First-principles data

## α-quartz SiO2(10-10) with 7.6 vicinal silanols per nm², etch step (*O)2SiF2 + H2O(g) → (*O)SiF2(OH) + *OH (H2O breaking the Si-O back bond; once the site has reacted with 1 HF), 1.31 nm² cell
rev-vdW-DF2//r2SCAN+rVV10 results
remark: not checked against measurements
adsorption energy E_ads before reaction (negative = exothermic): -0.70 eV
energy of the product state with respect to the non-interacting reactants: -0.46 eV